Si(100)-(2×1), with one H on each dimer atom, reaction Si-H* + InMe3 → Si-InMe2* + CH4 (ligand exchange on a hydrogen-ended surface), 1.18 nm² cell by ωB97M-V//r²SCAN+rVV10 with a CCSD(T) cluster correction (remark: not checked against measurements) → adsorption energy before reaction (negative if bound) -0.54 eV, reaction energy (from the separated reactants to the separated products) -1.21 eV, reaction energy (from the separated reactants to the adsorbed products, before desorption) -1.42 eV, desorption energy of the gaseous product 0.21 eV
adsorbate-free Si(001)-(2×1), reaction SiH3CH3(g) → SiH2CH3* + H* (dissociative adsorption; SiH2CH3 goes to the C atom and H to the Si atom) at the two atoms of one dimer (bare Si and bare C), lateral cell area of 2.36 nm² by rev-vdW-DF2//r²SCAN+rVV10 (remark: r2SCAN+rVV10 missed its lab check on barriers) → activation barrier (from the adsorbed state) 0.12 eV, transition-state energy (relative to the separated reactants) -0.24 eV, reverse barrier 1.89 eV, overall barrier (largest rise from any state to a later one) 0.12 eV
cubic In2O3, N_O–F_O complex, minimum-energy configuration at every charge state by DFT-HSE06 (remark: not checked against measurements) → change in formation energy at a hydrostatic volume change of -1.5% (charge 0) 67 meV, change in formation energy at a hydrostatic volume change of +1.5% (charge 0) -67 meV, change in formation energy at -2% biaxial strain in the (001) plane in the most favourable orientation (charge 0) 70 meV, change in formation energy at +2% biaxial strain in the (001) plane in the most favourable orientation (charge 0) -119 meV, change in formation energy at -1% strain under uniaxial stress along [110] in the most favourable orientation (charge 0) 2 meV, change in formation energy at +1% strain under uniaxial stress along [110] in the most favourable orientation (charge 0) -25 meV
(001)-oriented monoclinic HfO2 after surface hydroxylation (7.6 × 10¹⁴ OH/cm² in bridging sites), C atom (in C2H3O2; bonded to 2 O and C) of reacted acetic acid (split into C2H3O2 (on Hf) and H (on O)), 0.95 nm⁻² coverage by r²SCAN ΔSCF on r²SCAN+rVV10 geometries (remark: its lab check passed, but had no case like this; other products may be lower; less sure, as electrons probably drifted into a level that the hole pulls down) → core-level C 1s binding energy (from the vacuum level of the adsorbate-free surface, calibrated to one measured line) 293.61 eV
SiBr3Cl/t-MoSi2(112) (Si-terminated) by r²SCAN+rVV10//rev-vdW-DF2 (remark: the same calculation in rev-vdW-DF2 missed its lab check) → adsorption energy (negative if bound) -0.55 eV, formation energy (against HCl(g), SiH4(g), HBr(g) and H2(g)) -3.72 eV
reaction COH* → OH* + C* on Sc/Si-terminated ScSi(010) (axes c < a < b) by optB88-vdW//rev-vdW-DF2 (remark: the same calculation in rev-vdW-DF2 missed its lab check; the program warned about an electronic state; no saddle, as the path falls straight to the products) → energy of the proposed path's top above the adsorbed reactant 0.01 eV
reaction Al(N(CH3)2)I2* → AlI2* + N(CH3)2* on Al-terminated θ-CuAl2(001) by harmonic transition-state theory on rev-vdW-DF2 (remark: this method missed its lab check on barriers) → log10 of the forward rate constant in s⁻¹ (200 °C) 4.4, log10 of the forward rate constant in s⁻¹ (300 °C) 6.0, log10 of the forward rate constant in s⁻¹ (400 °C) 7.1, log10 of the backward rate constant in s⁻¹ (300 °C, per site at unit coverages) 7.3, log10 of the reaction probability per collision from the gas (300 °C) 0.0
a-WO3 surface (4.1 OH nm⁻²) representing the native oxide of tungsten, reaction O-H* + HfCp2Me2 → O-Hf(C5H5)2Me* + CH4 (HfCp2Me2 = bis(cyclopentadienyl)dimethylhafnium), slab cell with a surface area of 1.46 nm² by rev-vdW-DF2//r²SCAN+rVV10 (remark: not checked against measurements; one patch of a glass that a learned potential made) → reaction energy (from the separated reactants to the adsorbed products) -2.93 eV, reaction energy (from the separated reactants to the separated products) -2.71 eV, desorption energy of the gaseous product 0.21 eV
clean Ru(0001) surface, reaction Ru(dmbd)(CO)3 → C9H9O3Ru* + H* (by C-H scission; Ru(dmbd)(CO)3 = tricarbonyl(2,3-dimethylbutadiene)ruthenium) at a full inhibitor layer of acetic acid (bound by AcOH → C2H3O2* + ½ H2; 7.6 per nm²), less one molecule per cell,, 1.57 nm² supercell, gas pressure 10 Pa by transition-state theory on rev-vdW-DF2//r²SCAN+rVV10 (remark: not checked against measurements; with estimated vibrations) → Arrhenius activation energy of the reaction from the adsorbed state (250 °C) 2.11 eV, log10 of the rate constant of the reaction from the adsorbed state in s⁻¹ (250 °C) -8.6, log10 of the reaction probability per collision (250 °C) -24.5
the second transition state in the aqueous cleavage of the V-O bond of VO(OH)2-OVO(OH)2 (a cluster model of V2O5) by H3PO4, 3 further explicit waters, etchant at 1 mol/L, a path on which the metal first binds the new group; at this point: H transfer by B3LYP-D4/C-PCM → V-O distance (bond to the leaving group) 2.005 Å, magnitude of the imaginary frequency 878 cm-1
InGaZnO4 (space group P2/m), Sn on Ga's site next to Zn on Ga's site, Ga and Zn ordered in rows, charge 0, atom: O with 3 Zn at 1.99 to 2.05 Å and 1 Sn at 2.07 Å, 2.0 Å from the defect by HSE06 ΔSCF on r²SCAN geometries (remark: such values missed their lab check) → core-level O 1s binding-energy shift (relative to the same site in the perfect crystal) 0.15 eV, core-level O 1s binding-energy shift (relative to the mean over O's sites in the perfect crystal) 0.21 eV
α-quartz SiO2 (space group P3_221), Cu_i–C_O complex, charge +1, spin 1, about C1 symmetry, nucleus: Cu with 1 C at 1.90 Å and 3 O at 2.05 to 2.11 Å, part of the defect, 1.9 Å from the atom with the most spin by DFT-HSE06 (remark: not checked against measurements; the ground state is unsure) → quadrupole coupling eQVzz/h of ⁶³Cu -49.0 MHz, field-gradient asymmetry η 0.60